| Crystal | Case | Theory | Remark | Result |
|---|---|---|---|---|
| α-cristobalite SiO2(101) surface with 4.9 single silanol groups/nm² | reaction O-Y(C5H5)2* + H2O → O-Y(C5H5)(OH)* + CpH (co-reactant's ligand exchange; following O-H* + YCp3 → O-Y(C5H5)2* + CpH; the grafted Y is bonded to one O and one OH of the surface), A_cell = 1.63 nm² | HSE06-D3(BJ)//r2SCAN+rVV10 | r2SCAN+rVV10 missed its lab check on barriers | activation barrier (from the adsorbed state) 1.10 eV; transition-state energy (relative to the separated reactants) 0.07 eV; reverse barrier (from the adsorbed products) 0.32 eV |
| Si0.5Ge0.5(100)-2×1 with one Cl saturating the dangling bond of each dimer atom | etch step (*Si)GeCl3 + *Si-Cl → *Si-*Si + GeCl4(g), where the two that stay were already bonded before the step (GeCl4 leaving, with a neighbour's Cl; once the site has reacted with 2 HCl), Ge center with bond distances of 2.15, 2.15 and 2.15 Å to Cl and 2.43 Å to Si before reaction, 2.43 Å bond cleaved, 1.22 nm² simulation cell | HSE06-D3(BJ)//r2SCAN+rVV10 | r2SCAN+rVV10 missed its lab check on barriers; includes the strain of a crowded layer; one random arrangement of the alloy | activation barrier 1.92 eV; overall barrier (largest rise from any state to a later one, desorption included) 2.14 eV |
| amorphous Si3N4 with surface concentrations [F] = 4.3 nm⁻² and [NH] = 4.3 nm⁻² | etch step (*N)2SiF2 + ClF3(g) → (*N)SiF3 + *N(ClF2) (ClF3 breaking the Si-N back bond; once the site has reacted with 1 HF), Si center, neighbors before reaction F (1.58 Å), F (1.58 Å), N (1.72 Å) and N (1.74 Å), scission of the 1.72 Å bond, 1.16 nm² cell | rev-vdW-DF2//r2SCAN+rVV10 | r2SCAN+rVV10 missed its lab check on barriers; a lower path may exist; its edge-sharing tetrahedra may be unusually reactive; one patch of a glass that a learned potential made; one site of one small amorphous model; the surface is metastable, as it has a lower form | activation barrier (from the adsorbed state) 0.77 eV; transition-state energy (relative to the separated reactants) 0.12 eV; reverse barrier 2.11 eV; overall barrier (largest rise from any state to a later one) 0.77 eV |
| otherwise adsorbate-free Si(001)-(2×1) slab containing rebonded SB steps | reaction CH3* + H* → CH4(g) (recombinative desorption) at the two atoms of the upper terrace's last dimer (Si-CH3 and Si-H), in-plane supercell area 4.73 nm² | RPBE//r2SCAN+rVV10 | r2SCAN+rVV10 missed its lab check on barriers; the steps were kept buckled, though a level form with spins is lower in some methods | activation barrier 2.69 eV |
| Ge(110) with a single hydrogen atom chemisorbed on each first-layer germanium atom | etch step (*Ge)(*GeH)2GeF + HCl(g) → (*GeH)2GeClF + *GeH (HCl breaking the Ge-Ge back bond), A_cell = 1.36 nm² | rev-vdW-DF2//r2SCAN+rVV10 | r2SCAN+rVV10 missed its lab check on barriers | activation barrier (from the adsorbed state) 1.66 eV; transition-state energy (relative to the separated reactants) 1.35 eV; reverse barrier 1.57 eV |
| a-WO3 | reaction W-O + H2S → W-SH + H-O of one molecule with one W-O bond, at one 1.7 Å bond picked for a low product, with the attacked W bonded to 4 O, and the leaving O to 1 W | r2SCAN+rVV10 | barely checked against measurements; a learned potential made the glass; other bonds change too; its cells are open ones, with large voids; probably about 0.2 eV too low, to judge by coupled cluster on molecules; the search is unsure in glasses with a metal; the attacked bond doesn't fully break | activation barrier (from the molecule's lowest state beside the bond) 0.73 eV |